formula  system  method  remark  ⟨ΔEB⟩ of Ge 2p (initial state, zero at the mean line inside the Ge) [eV]  lower end of the range of initial-state Ge 2p binding energy shifts from the average line inside the Ge [eV]  maximum initial-state contribution to the Ge 2p binding-energy shift relative to the average line in the Ge interior [eV]
N-incorporated GeO2 on Ge(001)  model's 2 Ge atoms bonded to two N and two O in the amorphous GeO2 in a stack  PBEsol on HSE06 geometries  atoms' shifts narrowly missed their lab check; one small model of the interface; includes this model's interface dipole  0.19  0.05  0.33